DFT results

formula; space group; system; theory; calculated band gap [eV]
LiAgCl2; R3m; (11-20) surface, 4.0 Å film; vdW-DF-cx; 3.5